First-principles data

CH$_3$NC adsorption on Ni-terminated δ-Ni$_2$Si(100), axes ordered b < a < c | r2SCAN+rVV10//rev-vdW-DF2 (remark: the same calculation in rev-vdW-DF2 missed its lab check) | formation energy relative to CH$_4$(g), NH$_3$(g) and H$_2$(g): 2.67 eV